Computed values

Task: estimate the r²SCAN result for orthorhombic TiSi₂ in Cmcm, orthorhombic (C49 structure, axes a < c < b, in shear on (010) along [100], other stresses relaxed).
Answer: relative change in shear-plane spacing at 1.4% shear strain 0.0 %, relative change in shear-plane spacing at 3.5% shear strain 0.1 %, relative change in shear-plane spacing at 7% shear strain 0.6 %, relative change in shear-plane spacing at 10.5% shear strain 1.3 %, relative change in shear-plane spacing at 14% shear strain 2.3 % and relative change in shear-plane spacing at 17.5% shear strain 3.5 %

Q: What does r²SCAN+rVV10 give for trigonal ZrS₂ in P3̄m1, trigonal (1T polytype, in shear on (0001) along [-1100], other stresses relaxed) (remark: the indices depend on the axes' setting, which may be turned 180° about c from the usual one)?
A: The relative change in shear-plane spacing at 1.4% shear strain is 0.0 %, the relative change in shear-plane spacing at 3.5% shear strain is 0.3 %, the relative change in shear-plane spacing at 7% shear strain is 1.0 %, the relative change in shear-plane spacing at 10.5% shear strain is 2.2 %, the relative change in shear-plane spacing at 12.2% shear strain is 3.0 % and the relative change in shear-plane spacing at 14% shear strain is 3.7 %.

Q: What does r²SCAN give for trigonal Si₃N₄ in P31c, trigonal (α-Si3N4-type structure, in shear on (11-20) along [0001], other stresses relaxed) (remark: the indices depend on the axes' setting, which may be turned 180° about c from the usual one)?
A: The relative change in shear-plane spacing at 21% shear strain is -0.2 %, the relative change in shear-plane spacing at 24.5% shear strain is 0.0 %, the relative change in shear-plane spacing at 28% shear strain is 0.4 %, the relative change in shear-plane spacing at 29.8% shear strain is 0.6 %, the relative change in shear-plane spacing at 30.6% shear strain is 1.3 % and the relative change in shear-plane spacing at 31.5% shear strain is 1.4 %.

Q: What does r²SCAN give for tetragonal TiO₂ in P4₂/mnm, tetragonal (rutile-type structure, in shear on (010) along [001], other stresses relaxed) (remark: past the first instability in r2SCAN)?
A: The relative change in shear-plane spacing at 24.5% shear strain is 3.5 %, the relative change in shear-plane spacing at 28% shear strain is 4.4 %, the relative change in shear-plane spacing at 31.5% shear strain is 5.1 %, the relative change in shear-plane spacing at 33.4% shear strain is 5.4 %, the relative change in shear-plane spacing at 35% shear strain is 5.6 % and the relative change in shear-plane spacing at 36.8% shear strain is 6.3 %.